Computed values

With r²SCAN+rVV10, we obtain for the (021) facet of monoclinic Ag₂Se₃Sn (Cc, No. 9) (remark: may be polar) a specific surface energy of 0.45 J m⁻².
With r²SCAN, we obtain for VMo4Si3 (I4/mcm) a ΔE for the lowest-energy site swap of two unlike atoms of 0.07 eV.
With r²SCAN, we obtain for hexagonal BiHf₁₅ (P-6m2, No. 187) (spin-restricted) a D_calc of 13.38 g/cm3, a cohesive energy (E_coh) of 6.11 eV per atom and a DOS at EF of 0.949 per eV per atom.
With HSE, we obtain for trigonal BaCa₂MgO₈Si₂ (P-3, No. 147) a calculated bandgap of 6.94 eV.
With r²SCAN, we obtain for the (001) facet of tetragonal magnesium chromate (I4₁/a, No. 88) (spin-restricted) an ionisation energy of 8.32 eV.
With r²SCAN, we obtain for orthorhombic AlFeMn (Pnma, No. 62) a D_calc of 5.80 g/cm3, a formation energy ΔEcp relative to the most competing phases of 25 meV/atom, a cohesive energy (E_coh) of 4.04 eV per atom and a DOS at EF of 0.45 per eV per atom.
Calculations on O3-NaO₂Ti with r²SCAN yield a bulk modulus B0 of 133 GPa.
With r²SCANh, we obtain for Y3BiO6 (R-3) an average volume per atom of 15.5 Å³/atom.
With DD-r²SCANH with spin-orbit coupling, we obtain for monoclinic MoN₃Y (C2/c, No. 15) a calculated bandgap of 3.17 eV.
Experiment gives SiSe2 (phase not stated) a band gap of 2.4 eV. Calculations on monoclinic silicon diselenide (P2₁/c, No. 14) with HSE yield a calculated minimum direct band gap of 3.09 eV and a calculated electronic band gap Eg with SOC included of 3.07 eV.
With r²SCAN, we obtain for orthorhombic LaO₉Ta₃ (Pnma, No. 62) a shear modulus μ of 104 GPa and a Young modulus of 263 GPa.
Calculations on Nb5Ge3 (I4/mcm) with r²SCAN, at 300 K with vibrations yield an equilibrium volume at 300 K (r2SCAN + phonons) of 16.79 Å³/atom.